Relaxed structures from a DFT study of these cases:
- bis(cyclopentadienyl)nickel adsorbed on amorphous Si3N4 with 4.3 NH2 and 4.3 NH per nm²
- the reaction N-H* + NiCp2 → N-Ni(C5H5)* + CpH (NiCp2 = bis(cyclopentadienyl)nickel) on amorphous Si3N4 with 4.3 NH2 and 4.3 NH per nm²

They can include metastable forms and reference structures, such as a clean host or a free molecule. Learned potentials proposed many of the starting structures, and made any amorphous part.

A slab (C5H32N46NiSi31, net moment 2 μB), relaxed in r2SCAN+rVV10 with the first 39 atoms held:
115
Lattice="10.7284 0 0 0.5929 10.8538 0 0 0 30" pbc="T T F"
H 2.188 4.547 6
H 5.754 2.33 6.18
H 10.494 4.26 6.169
H 3.997 7.335 6.398
H 6.981 8.052 6.418
H 3.483 2.948 6.589
H 6.258 10.457 6.727
H 5.228 4.858 6.786
Si 1.007 4.578 6.898
H 1.956 8.568 7.009
H 10.335 1.802 7.178
N 3.734 6.919 7.282
Si 5.192 1.868 7.478
N 3.711 2.662 7.536
N 8.811 6.255 7.483
H 2.967 10.382 7.474
N 5.474 0.144 7.553
H 8.732 0.884 7.606
H 11.187 8.916 7.608
N 0.959 6.191 7.706
Si 7.428 7.49 7.714
N 8.138 0.096 7.828
Si 4.791 5.75 7.882
Si 2.231 7.385 7.867
N 10.335 8.554 8.019
N 1.193 3.546 8.276
Si 10.277 6.88 8.401
N 3.258 10.443 8.433
Si 10.619 2.415 8.501
N 6.178 6.616 8.522
Si 6.696 0.455 8.708
N 6.376 2.136 8.84
Si 2.89 3.427 8.774
Si 9.291 9.658 8.783
Si 8.696 4.95 8.914
N 7.897 8.588 8.904
N 9.094 3.269 8.985
N 3.942 4.813 9.137
N 2.371 7.853 9.543
Si 2.266 0.796 9.617
N 0.545 1.138 9.555
Si 3.484 9.261 9.631
Si 7.498 3.028 9.838
N 9.789 5.973 9.781
N 7.277 4.742 9.9
N 3.077 2.265 10.004
N 4.98 8.625 9.995
Si 6.637 8.922 10.037
Si 6.422 6.2 10.217
N 7.108 10.532 10.345
N 9.656 10.528 10.307
Si 3.921 5.086 10.827
N 3.428 10.56 10.812
Si 10.538 0.271 10.897
Si 1.97 7.057 11.1
N 7.017 7.6 11.116
N 5.011 6.277 11.249
N 2.297 5.332 11.282
Si 10.026 5.745 11.433
N 7.792 2.449 11.454
Si 8.44 10.335 11.499
Si 3.651 2.45 11.632
N 4.644 3.785 11.601
Si 4.713 7.942 11.613
N 0.97 9.682 11.611
N 11.109 7.045 11.739
N 10.499 4.105 11.763
N 3.041 7.989 12.132
N 4.737 1.267 12.253
N 10.505 1.36 12.263
Si 9.445 2.757 12.263
N 8.981 8.859 12.344
Si 4.37 10.704 12.275
Si 1.411 4.25 12.38
Si 10.652 8.565 12.409
Si 6.46 1.757 12.538
H 5.113 4.007 12.475
N 8.736 6.037 12.525
Si 7.932 7.527 12.545
N 2.222 2.717 12.598
N 5.238 9.271 12.609
Si 2.145 9.355 12.836
N 7.39 0.37 12.889
H 8.505 5.308 13.187
Si 1.279 1.394 13.272
N 2.934 10.82 13.328
H 5.867 9.155 13.396
H 7.922 10.681 13.737
N 6.24 2.86 13.828
N 9.088 3.182 13.918
N 0.875 8.762 13.868
N 1.275 4.895 13.977
H 0.689 5.722 14.025
N 7.11 7.739 14.058
H 7.074 3.266 14.239
H 9.849 3.746 14.288
H 6.467 7.033 14.39
H 9.005 2.37 14.521
H 5.504 2.661 14.488
H 1.018 8.019 14.539
H 5.527 5.154 14.594
H 4.055 7.417 14.78
H 7.734 7.982 14.816
N 0.853 1.666 14.914
Ni 2.76 4.87 15.005
H 0.796 2.625 15.228
C 4.775 5.376 15.338
C 4.003 6.565 15.443
H 1.397 1.117 15.563
C 4.334 4.471 16.349
H 4.728 3.484 16.541
C 3.075 6.389 16.504
H 2.325 7.102 16.814
C 3.283 5.097 17.067
H 2.725 4.663 17.882

A slab (C5H32N46NiSi31, net moment 2 μB), relaxed in r2SCAN+rVV10 with the first 39 atoms held:
115
Lattice="10.7284 0 0 0.5929 10.8538 0 0 0 30" pbc="T T F"
H 2.188 4.547 6
H 5.754 2.33 6.18
H 10.494 4.26 6.169
H 3.997 7.335 6.398
H 6.981 8.052 6.418
H 3.483 2.948 6.589
H 6.258 10.457 6.727
H 5.228 4.858 6.786
Si 1.007 4.578 6.898
H 1.956 8.568 7.009
H 10.335 1.802 7.178
N 3.734 6.919 7.282
Si 5.192 1.868 7.478
N 3.711 2.662 7.536
N 8.811 6.255 7.483
H 2.967 10.382 7.474
N 5.474 0.144 7.553
H 8.732 0.884 7.606
H 11.187 8.916 7.608
N 0.959 6.191 7.706
Si 7.428 7.49 7.714
N 8.138 0.096 7.828
Si 4.791 5.75 7.882
Si 2.231 7.385 7.867
N 10.335 8.554 8.019
N 1.193 3.546 8.276
Si 10.277 6.88 8.401
N 3.258 10.443 8.433
Si 10.619 2.415 8.501
N 6.178 6.616 8.522
Si 6.696 0.455 8.708
N 6.376 2.136 8.84
Si 2.89 3.427 8.774
Si 9.291 9.658 8.783
Si 8.696 4.95 8.914
N 7.897 8.588 8.904
N 9.094 3.269 8.985
N 3.942 4.813 9.137
N 2.371 7.853 9.543
Si 2.265 0.794 9.614
N 0.543 1.142 9.569
Si 3.483 9.26 9.631
Si 7.497 3.029 9.839
N 9.798 5.965 9.784
N 7.274 4.74 9.892
N 3.103 2.248 9.975
N 4.978 8.627 10
Si 6.638 8.919 10.038
Si 6.423 6.198 10.216
N 7.103 10.531 10.345
N 9.646 10.519 10.316
Si 3.918 5.093 10.827
N 3.423 10.56 10.813
Si 10.524 0.268 10.9
Si 1.966 7.062 11.105
N 7.029 7.593 11.101
N 5.013 6.28 11.25
N 2.299 5.343 11.295
Si 10.042 5.739 11.442
N 7.789 2.46 11.463
Si 8.426 10.336 11.511
Si 3.665 2.439 11.598
N 4.644 3.785 11.589
Si 4.706 7.943 11.615
N 0.964 9.686 11.621
N 11.109 7.055 11.748
N 10.52 4.101 11.783
N 3.037 7.992 12.143
N 4.746 1.265 12.242
N 10.473 1.352 12.281
Si 9.439 2.78 12.267
Si 4.381 10.704 12.266
Si 1.445 4.245 12.41
Si 10.638 8.57 12.422
N 8.961 8.861 12.372
Si 6.455 1.771 12.547
N 2.213 2.668 12.505
H 5.083 4.015 12.473
N 8.729 6.024 12.504
Si 7.921 7.508 12.539
N 5.259 9.275 12.593
Si 2.143 9.356 12.843
N 7.392 0.388 12.9
Si 1.29 1.39 13.186
H 8.572 5.323 13.217
N 2.942 10.825 13.329
H 5.784 9.123 13.448
H 7.874 10.676 13.729
N 6.204 2.845 13.854
N 9.062 3.25 13.901
N 0.863 8.792 13.879
N 1.43 4.778 14.026
N 7.036 7.633 14.031
H 6.911 3.477 14.19
H 1.51 5.781 14.154
H 6.369 6.897 14.231
H 9.822 3.761 14.345
H 5.362 2.801 14.405
H 8.658 2.568 14.528
H 0.972 8.08 14.587
H 7.625 7.758 14.845
N 0.945 1.838 14.863
H 10.681 1.886 15.065
H 1.342 1.134 15.477
Ni 1.852 3.705 15.497
H 4.573 4.639 15.94
C 3.72 4.287 16.502
H 4.023 2.071 16.55
C 3.419 2.93 16.802
H 2.608 6.17 16.926
C 2.682 5.098 17.022
C 2.194 2.91 17.523
C 1.729 4.243 17.638
H 1.693 2.032 17.901
H 0.817 4.555 18.124

A slab (C10H38N46NiSi31), relaxed in r2SCAN+rVV10 with the first 39 atoms held:
126
Lattice="10.7284 0 0 0.5929 10.8538 0 0 0 30" pbc="T T F"
H 2.188 4.547 6
H 5.754 2.33 6.18
H 10.494 4.26 6.169
H 3.997 7.335 6.398
H 6.981 8.052 6.418
H 3.483 2.948 6.589
H 6.258 10.457 6.727
H 5.228 4.858 6.786
Si 1.007 4.578 6.898
H 1.956 8.568 7.009
H 10.335 1.802 7.178
N 3.734 6.919 7.282
Si 5.192 1.868 7.478
N 3.711 2.662 7.536
N 8.811 6.255 7.483
H 2.967 10.382 7.474
N 5.474 0.144 7.553
H 8.732 0.884 7.606
H 11.187 8.916 7.608
N 0.959 6.191 7.706
Si 7.428 7.49 7.714
N 8.138 0.096 7.828
Si 4.791 5.75 7.882
Si 2.231 7.385 7.867
N 10.335 8.554 8.019
N 1.193 3.546 8.276
Si 10.277 6.88 8.401
N 3.258 10.443 8.433
Si 10.619 2.415 8.501
N 6.178 6.616 8.522
Si 6.696 0.455 8.708
N 6.376 2.136 8.84
Si 2.89 3.427 8.774
Si 9.291 9.658 8.783
Si 8.696 4.95 8.914
N 7.897 8.588 8.904
N 9.094 3.269 8.985
N 3.942 4.813 9.137
N 2.371 7.853 9.543
N 0.542 1.135 9.549
Si 2.264 0.794 9.616
Si 3.489 9.258 9.624
Si 7.497 3.029 9.84
N 9.797 5.979 9.789
N 7.274 4.74 9.889
N 3.079 2.259 9.998
N 4.98 8.623 9.991
Si 6.638 8.919 10.037
Si 6.425 6.199 10.218
N 7.098 10.532 10.343
N 9.639 10.525 10.313
Si 3.917 5.088 10.827
N 3.43 10.552 10.809
Si 10.521 0.277 10.881
Si 1.969 7.05 11.103
N 7.019 7.599 11.108
N 5.01 6.277 11.244
N 2.291 5.331 11.284
Si 10.025 5.748 11.447
N 7.792 2.458 11.46
Si 8.419 10.344 11.51
Si 3.648 2.445 11.629
N 4.626 3.789 11.607
Si 4.72 7.939 11.61
N 0.965 9.68 11.582
N 10.512 4.116 11.784
N 0.392 7.048 11.794
N 3.039 7.981 12.132
N 4.75 1.274 12.246
N 10.483 1.357 12.25
Si 9.442 2.772 12.271
Si 4.399 10.709 12.259
Si 1.426 4.23 12.389
Si 10.631 8.578 12.392
N 8.96 8.863 12.366
H 5.102 4.004 12.48
N 8.696 6.016 12.485
Si 6.461 1.782 12.551
N 2.208 2.679 12.577
Si 7.903 7.512 12.561
N 5.258 9.274 12.59
Si 2.185 9.372 12.771
N 7.385 0.387 12.904
Si 1.265 1.368 13.242
H 8.583 5.355 13.245
N 2.955 10.822 13.301
H 5.798 9.103 13.436
H 7.855 10.671 13.73
N 6.223 2.904 13.82
N 9.093 3.22 13.91
N 0.89 8.825 13.899
N 1.321 4.765 14.019
N 7.021 7.652 14.034
H 7.014 3.419 14.182
H 1.122 5.74 14.24
H 9.847 3.769 14.319
H 6.367 6.912 14.262
H 0.569 9.702 14.331
H 8.805 2.487 14.546
H 5.505 2.726 14.504
H 9.982 6.89 14.519
H 2.086 4.464 14.607
N 0.773 1.428 14.878
H 7.596 7.832 14.858
H 3.755 6.464 14.982
H 0.205 2.178 15.237
H 3.797 9.132 15.307
H 1.473 1.149 15.55
Ni 1.239 7.812 15.516
C 10.075 7.17 15.569
H 9.432 9.348 15.579
C 3.23 7.013 15.75
C 3.244 8.435 15.921
C 9.429 8.384 16.074
H 10.063 5.106 16.472
C 9.764 6.143 16.555
C 2.331 6.496 16.7
H 2.05 5.463 16.838
C 2.444 8.784 17.044
C 8.86 8.106 17.291
H 2.278 9.777 17.432
C 1.826 7.598 17.488
C 9.061 6.71 17.583
H 8.376 8.816 17.948
H 1.09 7.51 18.273
H 8.729 6.21 18.482
